First-principles data

RPBE gives the neutral Al_{Ti} defect (site 1 of 2) in hexagonal Ti₄InAlC₂ (P6̄m2) (calculated in a cell of 32 atoms) a DOS within ~0.4 eV of EF of 0.392 states/eV per atom.